Computed values

Compound & System & Functional & Remark & Result \\
\hline
Si(111) covered by 1 ML F (one per top Si atom) & etch step (*Si)3Si• + XeF2(g) → (*Si)3SiF + XeF(g) (the dangling bond taking F from XeF2), in-plane supercell area: 1.15 nm2 & r²SCAN+rVV10 & - & zero-point correction to the adsorption energy before reaction 0.02 eV; zero-point correction to the reaction energy (from the separated reactants to the separated products) 0.00 eV \\
m-HfO$_2$(001) surface hydroxylated with 7.6 bridge-bonded OH per nm² & reaction O-H* + ZrCp(NMe2)3 → O-Zr(C5H5)(NMe2)2* + HNMe2 (first ligand exchange), 1.06 nm² simulation cell & r²SCAN+rVV10 & - & zero-point correction to the adsorption energy before reaction 0.08 eV; zero-point correction to the reaction energy (from the separated reactants to the separated products) 0.02 eV \\
α-cristobalite SiO$_2$(101) with 4.9 single Si-OH groups per nm² & reaction O-SiCl3* + NH3 → O-SiCl2(NH2)* + HCl (co-reactant's ligand exchange; following O-H* + SiCl4 → O-SiCl3* + HCl; the grafted Si is bonded to one O of the surface), 1.63 nm² simulation cell & r²SCAN+rVV10 & that state lies past the path's highest saddle & zero-point correction to the adsorption energy before reaction 0.17 eV \\